Calculated properties

* tetragonal AuCu₂SbS₄ in I4̄2m: HSE06 hybrid DFT average volume per atom 20.9 A^3/atom
* EuAgSn3 in I4mm: HISS average volume per atom 27.7 A^3/atom
* rhombohedral Cd₃Zn₄Se₇ in R3m: DFT-LDA formation energy -0.59 eV/atom
* rock-salt InSe in Fm3̄m: rev-vdW-DF2 calculated energy gap 0.00 eV [measured: InSe (γ, R3m): band gap 1.25 eV (single crystal, 298 K, PL peak energy, exfoliated multilayer flake about 20 nm thick, photoluminescence)]